DFT results

- Ge, C-vacancy complex (CGe–VGe), at the measured lattice, charge -1, spin 1/2, about Cs symmetry, nucleus: Ge with 4 Ge at 2.44 to 2.45 Å, 6.43 Å from the atom with the most spin: HSE06 hybrid DFT (remark: sensitive to the k-mesh; the isotropic part lacks core polarization) a_iso(⁷³Ge) -2.13 MHz, b(⁷³Ge) (hyperfine tensor with A∥ = a + 2b) -0.61 MHz
- rutile GeO2, substitutional Co on the Ge site (CoGe), charge -2, spin 3/2, about D2h symmetry, nucleus: Ge with 6 O at 1.81 to 1.93 Å, 3.43 Å from the atom with the most spin, mean of 4 alike: HSE06 hybrid DFT (remark: the isotropic part lacks core polarization) a_iso(⁷³Ge) -1.00 MHz, b(⁷³Ge) (hyperfine tensor with A∥ = a + 2b) -0.07 MHz